Computed values

amorphous indium gallium zinc oxide with an atomic ratio of In:Ga:Zn = 1:3:6, Ga atom (bonded to 4 O at 1.79 to 1.92 Å), defect-free, melt-quenched sample 8 | HSE06 on r2SCAN geometries (remark: such values missed their lab check; a learned potential made the glass) | quadrupole coupling C_Q of ⁷¹Ga 16.6 MHz
amorphous Ga-Zn oxide (Ga:Zn = 2:1), Ga atom (with a share of the trapped electrons; neighbours O at 1.91, 1.91, 2.04 and 2.28 Å; nearest metal Ga at 2.46 Å; 4.2 Å from the defect) at interstitial H (charge -1; as a hydroxyl; nearest metals Zn at 2.4 Å, Ga at 2.4 Å, Ga at 2.4 Å, Zn at 2.5 Å and Ga at 2.6 Å) | LAK on r2SCAN geometries (remark: such values missed their lab check; a learned potential made the glass; metals trap two of the electrons; includes a lasting rearrangement of the glass) | quadrupole coupling C_Q of ⁷¹Ga -26.0 MHz | field-gradient asymmetry η 0.50
non-crystalline In-Ga oxide of metal composition In:Ga = 1:5, Ga atom (bonded to 4 O; 1.89 Å from the defect) at an O vacancy (charge +2; the missing O was bonded to 3 Ga; nearest metals Ga at 1.8 Å, Ga at 1.9 Å, Ga at 3.3 Å, Ga at 3.5 Å and Ga at 3.6 Å) | r2SCAN (remark: such values missed their lab check; a learned potential made the glass; includes a lasting rearrangement of the glass) | quadrupole coupling C_Q of ⁷¹Ga -17.9 MHz | field-gradient asymmetry η 0.72
amorphous indium gallium zinc oxide with an atomic ratio of In:Ga:Zn = 2:3:1, Ga atom (bonded to 5 O; 3.26 Å from the defect) at an O vacancy with one H 5.5 Å away (charge +1; as H on metal; the missing O was bonded to 1 In and 2 Ga; the metals nearest to the vacant site are Ga at 1.8 Å, Ga at 2.1 Å, In at 2.3 Å, Ga at 2.8 Å and Ga at 3.3 Å) | LAK on r2SCAN geometries (remark: such values missed their lab check; a learned potential made the glass) | quadrupole coupling C_Q of ⁷¹Ga 16.8 MHz
amorphous indium gallium zinc oxide with an atomic ratio of In:Ga:Zn = 5:1:3, Ga atom (bonded to 4 O; 3.34 Å from the defect) at an O vacancy (charge 0; the missing O was bonded to 2 In and 2 Zn; nearest metals Zn at 1.6 Å, Zn at 1.7 Å, In at 2.0 Å, In at 2.3 Å and Ga at 3.3 Å) | LAK on r2SCAN geometries (remark: such values missed their lab check; a learned potential made the glass; the structure isn't a minimum in HSE06) | quadrupole coupling C_Q of ⁷¹Ga -9.0 MHz
amorphous In-Ga oxide (In:Ga = 1:2), Ga atom (bonded to 5 O at 1.90 to 1.97 Å), defect-free, quenched sample 8 | HSE06 on r2SCAN geometries (remark: such values missed their lab check; a learned potential made the glass) | quadrupole coupling C_Q of ⁷¹Ga 15.1 MHz
Ga2O3 in the amorphous state, Ga atom (bonded to 4 O and 1 H; to 5 O without the defect; 1.92 Å from the defect) at an O vacancy holding two H (charge +2; as one H on metal and a hydroxyl; the missing O was bonded to 3 Ga; nearest metals Ga at 1.7 Å, Ga at 2.1 Å, Ga at 2.9 Å, Ga at 3.3 Å and Ga at 3.4 Å) | HSE06 on r2SCAN geometries (remark: such values missed their lab check; a learned potential made the glass) | quadrupole coupling C_Q of ⁷¹Ga 29.4 MHz
amorphous Ga-Zn oxide (Ga:Zn = 1:2), Ga atom (bonded to 4 O; 3.47 Å from the defect) at an O vacancy with one H 4.0 Å away (charge -1; as H on metal; the missing O was bonded to 1 Ga and 2 Zn; the metals nearest to the vacant site are Zn at 1.4 Å, Zn at 1.7 Å, Ga at 2.1 Å, Ga at 3.1 Å and Zn at 3.2 Å) | r2SCAN (remark: such values missed their lab check; a learned potential made the glass; metals trap two of the electrons, and in HSE06 such forms are almost never as stable as charge +1) | quadrupole coupling C_Q of ⁷¹Ga 15.9 MHz | field-gradient asymmetry η 0.81